Calculations on vanadium diselenide [No. 160] (at 3 GPa) with r²SCAN yield a magnetic moment of 0.3 μB per atom.
Calculations on NiCo2FeN [No. 123] (on the lattice of FeCo2PdN) with r2SCAN+rVV10 yield a magnetic moment of 1.4 μB per atom.
With GGA-PBEsol, we obtain for BiRuLaO6 [No. 149] a magnetic moment of 0.2 μB per atom.
With GGA-PBEsol, we obtain for L12 Pd3V (+0.8% biaxial strain in the (111) plane) (remark: not the ground state; doubtful) a magnetic moment of 0.3 μB per atom.
Calculations on Al2SnFe3 [No. 123] with HSE yield a magnetic moment of 1.3 μB per atom.
With GGA-PBEsol, we obtain for CrRbS2 [No. 160] (-2% biaxial strain in the (10-10) plane) a magnetic moment of 0.8 μB per atom.
With r2SCAN50, we obtain for NiSr2BaO4 [No. 15] a magnetic moment of 0.2 μB per atom.
With HSE12s, we obtain for Al2Fe7 [No. 164] (+3.6% biaxial strain in the (0001) plane, other dimensions held) a magnetic moment of 2.4 μB per atom.
Calculations on MnRb2Cl4Br2 [No. 139] (on the lattice of K2MnCl4Br2) with HSE yield a magnetic moment of 0.3 μB per atom.
Calculations on Fe4Pt5 [I4/mmm] with DFT-LDA yield a magnetic moment of 1.4 μB per atom.
With HSE, we obtain for CuNi3 [No. 123] a magnetic moment of 0.5 μB per atom.
Calculations on NiAg2Sr2O2Se2 [No. 139] with HSE yield a magnetic moment of 0.0 μB per atom.